First-principles data

## rubidium ruthenate (101) in Pnma, outermost layer 2 O, subsurface Rb
r²SCAN results
moment within spheres of topmost atoms (Ru): 0.79 μB

## Na3AgO2 in Ibam, H interstitial, under the most favorable growth conditions for the defect
r2SCAN with HSE06 band edges results
formation energy with Fermi level at valence band top (charge +1): 0.62 eV
formation energy with Fermi level at valence band top (charge 0): 2.06 eV
formation energy with Fermi level at valence band top (charge -1): 4.05 eV